DFT results

* IrAl [#221], randomly located nitrogen interstitial defects (N_i), 6.1 for every 100 lattice sites, starting position chosen with an ML potential: GGA-PBEsol (remark: the interstitials may not be on their most stable site; many interstitials left their starting site) shortest N–N distance 2.50 angstrom, d<sub>min</sub>(N–Al) 1.82 angstrom, d<sub>min</sub>(N–Ir) 1.97 angstrom, shortest Al–Al distance 2.74 angstrom, d<sub>min</sub>(Al–Ir) 2.38 angstrom, shortest Ir–Ir distance 2.72 angstrom